crystal  system  theory  remark  result
wurtzite-type Al0.67Sc0.33N doped with silicon on 4.17% of the cation sites and carbon on 4.17% of the anion sites  stress-free, one quasi-random Al30Sc16Si2C2N46 cell  r2SCAN+rVV10  not checked against measurements  lattice parameter a 3.265 Å; c-axis length 4.978 Å
Si(001)-(2×1):H with non-rebonded SB steps  reaction H* + H* → H2(g) (recombinative desorption) at two neighbouring atoms of a step's edge (Si-H and Ge-H), 4.73 nm² cell  transition-state theory on HSE06-D3(BJ)//r2SCAN+rVV10  r2SCAN+rVV10 missed its lab check on barriers; a spin crossing wasn't calculated; a state with two lone dangling bonds may have a lower, spin-polarized form  log10(k/s⁻¹) at 400 °C -2.2; log10(k/s⁻¹) at 600 °C 1.6; log10(k/s⁻¹) at 800 °C 4.0; log10(k/s⁻¹) at 1000 °C 5.7